Crystal & Space group & Method & Largest atomic spin magnetic moment [μ_B] \\
\hline
K$_3$MnF$_6$ & P$\bar{1}$ & PBE+U & 3.820 \\